* Cd₃ZnSe₃Te in #8, +1.5% [100] uniaxial strain, lateral dimensions fixed: Stillinger-Weber (force field) (remark: without LO-TO splitting) highest zone-center phonon 294 cm⁻¹
* LaAgSeTe in #166: r²SCAN (remark: without LO-TO splitting) highest zone-center phonon 174 cm⁻¹
* CuV₂O₆ in #2, +1% [001] uniaxial strain, lateral dimensions fixed: PBEsol (remark: without LO-TO splitting) highest zone-center phonon 944 cm⁻¹
* V₂NiSi₂ in #71, using the Nb₂NiSi₂ cell parameters: SevenNet-0 (machine-learned potential) (remark: without LO-TO splitting) highest zone-center phonon 424 cm⁻¹